Simulation summary

At the transition-state theory on ωB97M-V//r2SCAN+rVV10 level, the reaction O-H* + MoO2Cl2 → O-MoO2Cl* + HCl at a full inhibitor layer of acetic acid (bound by AcOH + OH* → C2H3O2* + H2O; 3.9 per nm²), less one molecule per cell, on amorphous Ta<sub>2</sub>O<sub>5</sub> with 4.7 OH/nm² (in-plane cell area 1.27 nm², pressure of the gas 10 Pa) (remark: not checked against measurements; from a constrained structure, not a true saddle; one patch of a glass that a learned potential made; the slab has a lower form; with estimated vibrations) shows an activation energy of the reaction from the adsorbed state, from the local Arrhenius slope at 400 °C of 1.44 eV, a lg(k/s⁻¹) for the reaction starting from the adsorbed state, 400 °C of 2.4 and a log10 γ (γ = reaction probability per collision) at 400 °C of -3.0.

According to transition-state theory on rev-vdW-DF2//r2SCAN+rVV10, the reaction O-H* + HfCp(NMe2)3 → O-Hf(C5H5)(NMe2)2* + HNMe2 (HfCp(NMe2)3 = (cyclopentadienyl)tris(dimethylamido)hafnium) at a full inhibitor layer of hexafluoroacetylacetone (enol) (bound by Hhfac + OH* → C5HO2F6* + H2O; 2.5 per nm²), less one molecule per cell, on amorphous HfO<sub>2</sub> with 6.7 OH/nm² (in-plane cell area 1.19 nm², pressure of the gas 10 Pa) (remark: not checked against measurements; from a constrained structure, not a true saddle; one patch of a glass that a learned potential made; the reference layer relaxed to a lower form; with estimated vibrations) has an activation energy of the reaction from the adsorbed state, from the local Arrhenius slope at 250 °C of 1.09 eV, a lg(k/s⁻¹) for the reaction starting from the adsorbed state, 250 °C of -2.4, a base-10 logarithm of the reverse rate coefficient in s⁻¹ at 250 °C of 5.0 and a log10 γ (γ = reaction probability per collision) at 250 °C of -14.8.

At the transition-state theory on HSE06-D3(BJ)//r2SCAN+rVV10 level, the reaction O-H* + Ru(EtCp)2 → O-Ru(EtCp)* + EtCpH (Ru(EtCp)2 = bis(ethylcyclopentadienyl)ruthenium) at a full inhibitor layer of 1,2,4-triazole (bound by triazole + OH* → C2H2N3* + H2O; 3.4 per nm²), less one molecule per cell, on amorphous SiO<sub>2</sub> with 4.1 OH/nm² (in-plane cell area 1.45 nm², pressure of the gas 10 Pa) (remark: not checked against measurements; one patch of a glass that a learned potential made; the slab has a lower form; with estimated vibrations) shows an activation energy of the reaction from the adsorbed state, from the local Arrhenius slope at 250 °C of 2.46 eV, a lg(k/s⁻¹) for the reaction starting from the adsorbed state, 250 °C of -12.7, a base-10 logarithm of the reverse rate coefficient in s⁻¹ at 250 °C of 5.2, a −k<sub>B</sub> d ln k<sub>des</sub>/d(1/T) of the gaseous product at 250 °C of 1.01 eV, a log10[k<sub>des</sub>(product) (s⁻¹)] at 250 °C of 8.0 and a log10 γ (γ = reaction probability per collision) at 250 °C of -22.5.

According to transition-state theory on ωB97M-V//r2SCAN+rVV10, the reaction [C5H9O2]* + Hf(NMe2)4 → NMe2* + [C5H9O2]Hf(NMe2)3 (Hf(NMe2)4 = tetrakis(dimethylamido)hafnium) at a full inhibitor layer of pivalic acid (bound by tBuCOOH + NH2* → C5H9O2* + NH3; 3.4 per nm²) on a-Si<sub>3</sub>N<sub>4</sub> with 4.3 NH<sub>2</sub>/nm² and 4.3 NH/nm² (in-plane cell area 1.16 nm², pressure of the gas 10 Pa) (remark: not checked against measurements; from a constrained structure, not a true saddle; its edge-sharing tetrahedra may be unusually reactive; one patch of a glass that a learned potential made; other bonds change too; the slab has a lower form; with estimated vibrations) has an activation energy of the reaction from the adsorbed state, from the local Arrhenius slope at 250 °C of 5.69 eV, a lg(k/s⁻¹) for the reaction starting from the adsorbed state, 250 °C of -46.2 and a log10 γ (γ = reaction probability per collision) at 250 °C of -59.1.